Computed values

With CCSD(T)//ωB97X-D3(BJ), we obtain for the gas-phase dissociative ionization e⁻ + SiHF2Cl → SiHF2⁺ + Cl + 2 e⁻ (remark: not checked against measurements) a thermochemical threshold energy at 0 K of 13.37 eV.

With r2SCAN+rVV10, we obtain for the ferroelectric orthorhombic phase of HfO2 with 12.5% Ce on cation sites, the dopants filling neighbouring cation layers perpendicular to [010] one after another (crossing pathway (O through the cation planes, via Pbcm), uniform ferroelectric switching in a Hf28Ce4O64 supercell at zero stress) a mean travel of the anions relative to the cations of 0.745 Å and an effective charge of an anion over its travel of -2.05 e.

With harmonic transition-state theory on rev-vdW-DF2, we obtain for the carbon-depositing step CHC* → CH* + C* on mixed aluminum/nickel-terminated NiAl(110) (remark: this method missed its lab check on barriers; the saddle has no imaginary mode on a rigid slab) a log10 of the forward rate constant in s⁻¹ (200 °C) of -2.5, a log10 of the forward rate constant in s⁻¹ (300 °C) of 0.2, a log10 of the forward rate constant in s⁻¹ (400 °C) of 2.1 and a log10 of the backward rate constant in s⁻¹ (300 °C, per site at unit coverages) of 2.9.

With ωB97M-V//ωB97X-D3(BJ), we obtain for the gas-phase dissociative ionization e⁻ + SiMeCl → SiCl⁺ + CH3 + 2 e⁻ (remark: not checked against measurements) a thermochemical threshold energy at 0 K of 10.32 eV.

Calculations on the MoO(CH3)Cl2* + H* → MoOCl2* + CH4* step on the (110) surface of Mo with RPBE//rev-vdW-DF2 (remark: a bond is so stretched that an adsorbate may be little more than its pieces; a lower path, on which other bonds change too, may exist; the barrier may be far too high, as the path may not begin at the reactant's lowest pose; further bonds break past the saddle) yield an activation barrier from the separately adsorbed reactants of 1.70 eV.

Calculations on a Ga atom (bonded to 4 O; to 5 O without the defect; 2.14 Å from the defect) at an O vacancy holding one H (charge -1; as H on metal; the missing O was bonded to 1 In, 1 Ga and 1 Zn; nearest metals In at 1.8 Å, Zn at 1.9 Å, Ga at 2.1 Å, In at 2.7 Å and In at 3.5 Å) in amorphous InGaZnO4 with LAK on r2SCAN geometries (remark: such values missed their lab check; a learned potential made the glass; it may ionize in a larger cell; metals trap two of the electrons, and in HSE06 such forms are almost never as stable as charge +1) yield a quadrupole coupling C_Q of ⁷¹Ga of 29.6 MHz.

With r2SCAN, we obtain for a F interstitial neighboring a Ge atom occupying an In lattice site in bixbyite indium(III) oxide (charge 0, on the In site with 6 O at 2.18 Å, atom: O with 1 Ge at 1.94 Å and 3 In at 2.18 to 2.29 Å, 1.9 Å from the defect) a Bader charge of O (ground state) of -1.29 e and a change in the Bader charge of O (from the perfect crystal) of 0.00 e.

Calculations on the reaction O-H* + Si(OEt)4 → O-Si(OEt)3* + EtOH (first ligand exchange) on hydroxylated monoclinic-phase HfO2 (-111), OH site density 2.3 per nm² terminal plus 2.3 per nm² bridging (periodic surface cell, 1.31 nm²) with ωB97M-V//r2SCAN+rVV10 (remark: not checked against measurements) yield an adsorption energy before reaction (negative if bound) of -2.72 eV, a reaction energy (from the separated reactants to the separated products) of -1.76 eV, a reaction energy (from the separated reactants to the separated products, at the best site found) of -2.42 eV, a reaction energy (from the separated reactants to the adsorbed products, before desorption) of -2.60 eV and a desorption energy of the gaseous product of 0.85 eV.